Simulation summary

LiCu2PS4 (Pmn21), (230) surface
functional: r2SCAN
surface energy: 0.3 J/m2

Ga<sub>10</sub>Pd<sub>2</sub>Ni<sub>3</sub> (R-3m), (01-18) slab, nonmagnetic calculation
functional: r2SCAN
surface energy: 1.1 J/m2

BeLa<sub>2</sub>B<sub>7</sub> (Pmc2<sub>1</sub>), (102) slab
functional: r2SCAN
surface energy: 1.8 J/m2

Zn2SnSiN4 (Pc), (210) surface
functional: r2SCAN
remark: may be polar
surface energy: 1.9 J/m2

Ta<sub>3</sub>LaO<sub>9</sub> (P2<sub>1</sub>/m), (10-2) slab
functional: r2SCAN
surface energy: 0.8 J/m2

Li2MgCl4 (Cmmm), (201) surface
functional: r²SCAN+rVV10
surface energy: 0.3 J/m2

Ir<sub>2</sub>Na<sub>2</sub>O<sub>7</sub> (I4<sub>1</sub>md), (101) slab
functional: r2SCAN
surface energy: 1.0 J/m2

Nb<sub>2</sub>TaO<sub>6</sub> (P2<sub>1</sub>/c), (120) slab
functional: r2SCAN
surface energy: 1.5 J/m2

WTl<sub>2</sub>O<sub>4</sub> (P2<sub>1</sub>2<sub>1</sub>2<sub>1</sub>), (101) slab
functional: r²SCAN+rVV10
surface energy: 0.3 J/m2

RuY<sub>2</sub>Te<sub>2</sub> (P-3m1), (10-12) slab
functional: r²SCAN+rVV10
surface energy: 0.3 J/m2

Tl11CuPa4F32 (Cm), (110) surface
functional: r2SCAN
surface energy: 0.2 J/m2

ZnAlAsTe (Pmn21), (110) surface
functional: r2SCAN
surface energy: 0.5 J/m2

Ta<sub>2</sub>HfC<sub>2</sub> (Immm), (103) slab
functional: r2SCAN
surface energy: 2.2 J/m2

L21 AlNbRu<sub>2</sub>, (211) slab
functional: r2SCAN
surface energy: 3.1 J/m2

Mo<sub>2</sub>SiS<sub>6</sub> (Aem2), (140) slab
functional: r²SCAN+rVV10
surface energy: 0.7 J/m2

Ga<sub>3</sub>Ta<sub>2</sub>Zr<sub>3</sub>C (Cmcm), (021) slab
functional: r2SCAN
surface energy: 2.1 J/m2

Al2Te3 (Cmc21), (110) surface
functional: r2SCAN
surface energy: 0.3 J/m2

Ga<sub>2</sub>Pt<sub>3</sub>Si<sub>4</sub> (P-3m1), (01-13) slab
functional: r2SCAN
surface energy: 1.2 J/m2

type-I clathrate Ge (Pm-3n), (110) surface
functional: r2SCAN
surface energy: 1.0 J/m2
observed: Ge (Fd-3m): surface energy = 1.06 J/m² ({111} implied)

Ti<sub>3</sub>H (R-3m), (0001) slab
functional: r2SCAN
surface energy: 0.9 J/m2

K<sub>3</sub>SbO (P3m1), (0001) slab
functional: r²SCAN+rVV10
remark: perhaps lowered by a distortion
surface energy: 0.2 J/m2

AlFe<sub>3</sub>Sc<sub>2</sub> (P6<sub>3</sub>/mmc), (10-11) slab
functional: r2SCAN
surface energy: 2.0 J/m2

CaSiTe<sub>3</sub> (R-3), (10-17) slab
functional: r²SCAN+rVV10
surface energy: 0.2 J/m2

CaCu5V2O12 (P2), (110) surface
functional: r2SCAN
surface energy: 0.8 J/m2